Calculated properties

When AgCoF3 [R-3c] is calculated with r2SCAN+U, the rms displacement along one axis at 298 K (Ag) is 0.137 Å, the rms displacement along one axis at 298 K (Co) is 0.089 Å and the rms displacement along one axis at 298 K (F) is 0.144 Å.
We ran HSE06+SOC on electrons in the conduction band of O7 P2 Rb2 Sr1 [C2/c] and found that its highest power factor over relaxation time (300 K) is 2.9 ×10¹⁰ W/(m K² s), its highest power factor over relaxation time (600 K) is 8.3 ×10¹⁰ W/(m K² s) and its highest power factor over relaxation time (900 K) is 14 ×10¹⁰ W/(m K² s).
When F2 O1 Te1 [P21] is calculated with r2SCAN+rVV10, the highest phonon frequency is 821 cm-1, the highest longitudinal phonon frequency at gamma is 819 cm-1, the mean phonon frequency is 297 cm-1, the Debye temperature of the mean phonon frequency is 570 K, the widest phonon gap is 79 cm-1 and the zero point energy is 55.2 meV/atom.
When O5 Sr1 V2 [Pmmn] (300 K) is calculated with r2SCAN+U, the median free path (heat carriers) is 29 nm, the median speed (heat carriers) is 3.0 km/s and the median lifetime (heat carriers) is 9.8 ps.